{"formula": "ScAgSe2", "sg": "R-3m", "xc": "WC", "remark": "doubtful: it includes the strain energy of another functional's geometry", "ΔHf [eV/atom]": -1.11}
{"formula": "MnS2 (manganese disulphide)", "sg": "P4_2/mnm", "xc": "PBEsol", "ΔHf [eV/atom]": -0.47, "observed": "MnS2 (hauserite, Pa-3): formation enthalpy -223.8 kJ/mol (298.15 K)"}
{"formula": "Ba2AgNiSb2", "sg": "P-6m2", "xc": "GAM", "ΔHf [eV/atom]": -0.37}
{"formula": "KCd2BO3F2", "sg": "R32", "xc": "PBEsol", "ΔHf [eV/atom]": -1.93}
{"formula": "Mn2Fe5Ni", "sg": "P4mm", "xc": "PBEsol", "ΔHf [eV/atom]": 0.07}
{"formula": "Li2InBiBr6", "sg": "R-3", "xc": "PBEsol", "ΔHf [eV/atom]": -1.17}
{"formula": "La2Mg5Si3", "sg": "P4mm", "xc": "WC", "ΔHf [eV/atom]": -0.39}
{"formula": "Ag3BiSe4", "sg": "Pc", "xc": "r²SCAN", "ΔHf [eV/atom]": -0.08}
{"formula": "Co3GaVSe8", "sg": "R3m", "xc": "r²SCAN", "remark": "doubtful: it includes the strain energy of another functional's geometry", "ΔHf [eV/atom]": -0.50}
{"formula": "GaAlO3", "sg": "Pnma", "xc": "r²SCAN", "ΔHf [eV/atom]": -2.63}
{"formula": "W4Ta3ReSn4", "sg": "Amm2", "xc": "HSE06", "ΔHf [eV/atom]": 0.05}
{"formula": "KNa2YCl6", "sg": "R3", "xc": "r²SCAN", "ΔHf [eV/atom]": -2.35}
{"formula": "LuSbO3", "sg": "R3m", "xc": "MACE-MPA-0 (machine-learned potential)", "ΔHf [eV/atom]": -2.65}
{"formula": "TiMo2Se6", "sg": "P3m1", "xc": "HSE06+D3(BJ)", "remark": "doubtful: it includes the strain energy of another functional's geometry", "ΔHf [eV/atom]": -0.86}
{"formula": "SnGe2SiTe8", "sg": "P-4", "xc": "PBEsol", "ΔHf [eV/atom]": 0.01}
{"formula": "MgHg3Se2Te2", "sg": "P3m1", "xc": "rSCAN", "remark": "doubtful: it includes the strain energy of another functional's geometry", "ΔHf [eV/atom]": -0.42}
{"formula": "Rb2LiRhF6", "sg": "Fm-3m", "xc": "HSE06", "ΔHf [eV/atom]": -2.59}
{"formula": "Zn7PbSe7Te", "sg": "P3m1", "xc": "r²SCAN", "ΔHf [eV/atom]": -0.72}
{"formula": "CdZn2HgS4", "sg": "I-4", "xc": "HSE06", "ΔHf [eV/atom]": -0.70}
{"formula": "Cu2HgGeSe3Te", "sg": "Ama2", "xc": "PBEsol", "ΔHf [eV/atom]": -0.17}
{"formula": "LaFeSe3", "sg": "Pnma", "xc": "PBEsol", "ΔHf [eV/atom]": -1.07}
{"formula": "Sr2CaSn3O9", "sg": "Pm", "xc": "LDA", "remark": "doubtful: it includes the strain energy of another functional's geometry", "ΔHf [eV/atom]": -2.70}
{"formula": "Hg2Zn3S5", "sg": "R3m", "xc": "PBEsol", "ΔHf [eV/atom]": -0.52}
{"formula": "Ba4Pt", "sg": "Pm-3m", "xc": "r²SCAN+rVV10", "remark": "doubtful: it includes the strain energy of another functional's geometry", "ΔHf [eV/atom]": -0.40}
{"formula": "Cs2SnF4I2", "sg": "I4/mmm", "xc": "PBEsol", "ΔHf [eV/atom]": -2.18}
{"formula": "Nb5Ru", "sg": "Cmmm", "xc": "r²SCAN", "ΔHf [eV/atom]": -0.18}
{"formula": "Hf2MoPb", "sg": "P4/mmm", "xc": "RPA@r²SCAN", "ΔHf [eV/atom]": -0.11}
{"formula": "AlNbO4 (aluminum orthoniobate)", "sg": "Cmcm", "xc": "SevenNet-l3i5 (machine-learned potential)", "ΔHf [eV/atom]": -2.63}
{"formula": "GeSi6C", "sg": "Amm2", "xc": "MS0", "remark": "doubtful: it includes the strain energy of another functional's geometry", "ΔHf [eV/atom]": 0.26}
{"formula": "In4Sb3PS4", "sg": "Cm", "xc": "PBEsol", "ΔHf [eV/atom]": -0.31}
{"formula": "Li2AgTaSe2S2", "sg": "Fmm2", "xc": "LDA", "remark": "doubtful: it includes the strain energy of another functional's geometry", "ΔHf [eV/atom]": -0.83}
{"formula": "K2Cu2STe", "sg": "Amm2", "xc": "SCAN", "ΔHf [eV/atom]": -0.74}